1. CaPd2Si [Pnma]: r²SCAN E_f -0.85 eV/atom
2. Ba6Cd2In [Fmmm]: LDA E_f -0.28 eV/atom
3. Y10Pb3Sn3 [P-62m]: r²SCAN E_f -0.81 eV/atom
4. Mg3Cu2Si2 [Pbcm]: r²SCAN E_f -0.14 eV/atom
5. C14 ZrV2: r²SCAN E_f 0.05 eV/atom
6. Tl8Ti8W7O34(SO6)F8 [C2]: r2SCANh E_f -2.46 eV/atom
7. beta-Mg2Si, no spin: r²SCAN E_f -0.20 eV/atom [measured: Mg2Si (cubic, Fm-3m): formation enthalpy = -63.59 kJ/mol]
8. NaZr4Te8 [R-3m]: r²SCAN E_f -1.09 eV/atom
9. NaSbS2 [C2/m]: r²SCAN E_f -0.78 eV/atom
10. AgAl8 [I4/mmm]: r²SCAN E_f 0.03 eV/atom
11. TaNiGe [Pnma]: PBEsol E_f -0.50 eV/atom
12. LaNiRhGa2 [P4/nmm]: r²SCAN E_f -0.74 eV/atom
13. KYP2O7 [C2/c]: r²SCAN E_f -2.90 eV/atom
14. NaZn2GaTe4 [I-42m]: HSE06 E_f -0.62 eV/atom
15. Mg3Hg2Se5 [I-4m2]: r²SCAN E_f -0.97 eV/atom
16. Zr8N7 [C2/m]: r²SCAN E_f -1.84 eV/atom
17. RbNaTiO3 [C2/c]: HSE06 E_f -2.52 eV/atom
18. Mg3BN3 [P4/mmm]: r²SCAN E_f -1.00 eV/atom
19. AcMnO3 [Pm-3m]: r²SCAN E_f -3.02 eV/atom
20. HfTaCN [P4/mmm]: r²SCAN E_f -1.24 eV/atom
21. Sr2Pd2In [C2/c]: r2SCAN+rVV10 E_f -0.70 eV/atom
22. L12 MgAg3: r²SCAN E_f -0.12 eV/atom
23. Cu3PO4 [P-3m1]: r2SCANh E_f -1.31 eV/atom
24. BaB4S7 [Pmn2_1]: r2SCAN+rVV10 E_f -0.90 eV/atom
25. Zr2AuSb3 [P-4m2]: r2SCAN+rVV10 E_f -0.40 eV/atom
26. Ta2W3Mo4 [P-3m1]: r²SCAN E_f -0.07 eV/atom
27. BiInS [C2/m]: vdW-DF3-opt2 E_f -0.33 eV/atom
28. LiNdS2 [I4_1/amd]: r2SCAN+rVV10 E_f -2.04 eV/atom
29. WO2F2 [Pmc2_1]: r2SCAN+rVV10 E_f -2.58 eV/atom
30. Cu2ZnSiTe2Se2 [C2]: r²SCAN E_f -0.34 eV/atom
31. hexagonal Cs2NaGaF6: r2SCAN+rVV10 E_f -3.13 eV/atom
32. Rb24Pb7GeF48 [P1]: r²SCAN E_f -2.75 eV/atom